Computed values

bare TiN(100) versus amorphous SiO2 with 4.1 OH per nm², initial uptake of bis(ethylbenzene)molybdenum after the inhibitor (dimethylamino)trimethylsilane (100 Pa; a layer with a one-molecule gap in each cell wherever it stays), precursor at 10 Pa by transition-state theory on optB88-vdW//r2SCAN+rVV10 (no better than guessing on published processes) (remark: r2SCAN+rVV10 missed its lab check on sticking probabilities; first steps on ideal surfaces, not a film's selectivity; one patch of a glass that a learned potential made; the limits are for a further step that takes 1 s or no time; the slab has a lower form; this approach missed its lab check on selectivity; uptake on SiO2 is rough; uptake on TiN(100) may be too high) → lower limit of log10 of the uptake rate on TiN(100) over that on SiO2 (150 °C) 18.6, upper limit of log10 of the uptake rate on TiN(100) over that on SiO2 (150 °C) 22.2